DFT results

According to PET-OMat-S (machine-learned potential), Al12Co2Ni [C2/m] has a compression modulus of 98 GPa.
At the r²SCAN+rVV10 level, Li substituting for Al in Cu2Sb-type MnAlGe [P4/nmm] (1 in 8) shows a substitution energy of 0.05 eV.
According to r²SCAN, indium replacing gold in AuCu I (site fraction 1/16) has a substitution energy of -0.03 eV.
According to r²SCAN, PdTe(11-20) surface [R3m] (5.5 Å thick film) has a density of states N(E) averaged over approximately EF ± 0.2 eV of 0.486 states/eV per atom.